Calculated properties

A (213̄0)-oriented surface of Hf₆FeGa₂ (P6̄2m) was studied in r2SCAN, where its E_surf equals 1.9 J m⁻².
A (112)-oriented surface of BaIn₂ (Imma) was studied in r2SCAN, where its E_surf equals 0.6 J m⁻².
Li₄SrP₃ (P4/mmm) was studied in r2SCAN, where its ΔE_f equals -0.9 eV per atom.
CaZnF4 (I41/a) was studied in r²SCAN+rVV10, where its density ρ equals 4.03 g/cm^3, its energy relative to the most stable decomposition products equals 14 meV/atom and its E_coh equals 4.68 eV per atom.